Computed values

Mg2Zn3Te5 (space group Cm), In substituting for Zn (site 3 of 3), 1 in 9 / DFT (r2SCAN) (remark: doubtful: it includes the strain energy of another functional's geometry) / substitution energy 1.07 eV
MnZn (1 1 0) (space group Pm-3m, cubic), 10.4 Å thin film / DFT (LDA) / calculated bandgap energy 0.00 eV